Calculated properties

cubic diamond (carbon), zirconium on a lattice site (ZrC), neutral
functional: HSE06 (partly with r²SCAN force constants) + T-matrix and Boltzmann transport
remark: the same calculation in r2SCAN missed its lab check; rough, as it's largely extrapolated to long waves; from a small supercell, whose images affect the defect strongly
lattice thermal conductivity at 300 K for a defect concentration of 1 × 10²¹ cm⁻³: 131 W/(m K)

otherwise clean Si(001)-2×1, strained by −3.0% in its plane, reaction SiH3* → SiH2* + H* (decomposition of an adsorbed fragment; the group's H moves to a surface Si atom that is three or more bonds from its site, and its Si atom bonds to a surface Si atom that is two bonds from its site) at the two atoms of one dimer (Si-SiH3 and Si-H), 2.22 nm² cell
functional: HSE06-D3(BJ)//r²SCAN+rVV10
remark: r2SCAN+rVV10 missed its lab check on barriers; a state with two lone dangling bonds may have a lower, spin-polarized form
activation barrier: 1.14 eV
reverse activation energy: 1.70 eV

reaction CF₂BrI(g) → CFBrI(g) + F(g)
functional: r²SCAN-D4//ωB97X-D3(BJ)
remark: not checked against measurements
BDE at 0 K: 4.65 eV

2H-molybdenum(IV) sulfide (P6₃/mmc), complex of nitrogen substituting for sulfur and a sulfur-site vacancy (NS–VS), 2H polytype, at the measured lattice, charge +1, C3v symmetry, local vibrational mode: the 2nd highest of 2
functional: RPBE
remark: the structure may be metastable in r2SCAN; may lie within the host's longitudinal optical band
mode frequency (harmonic): 494 cm-1